Pb2Sn2SeS2Te [Pmmm] by DFT-r2SCAN (remark: doubtful: the cell and its end members may not have kept one structure) → energy relative to the composition-weighted average of Pb2Sn2Se3Te and Pb2Sn2S3Te in their Pmmm forms 10.14 meV per atom